Q: What does DD-r2SCANH with spin-orbit coupling give for PbHfO3 [I4/m]?
A: The smallest vertical gap relative to the band gap E_g, both from DD-r2SCANH is 0.00 eV.